DFT results

Crystal, System, Functional, Remark, "Binding energy of the Ta 4f7/2 photoemission line (zero at the Fermi level, calibrated using one measured line) [eV]"
"distorted, bare (100) slab of cubic TaN", "surface Ta atom (bonded to 5 N and H, and to C of the adsorbate; 0.6 Å below the adsorbate-free surface's top heavy atom) beside intact adsorbed GaEt3, surface concentration Γ = 0.65 nm⁻²", r2SCAN ΔSCF on r2SCAN+rVV10 geometries, "its lab check passed, but had no case like this; the thin slab distorts; the surface is metastable, as it has a lower form; the slab is probably too thin, so it may be 0.4 eV off; its calibration, in a metal, may not carry over", 23.97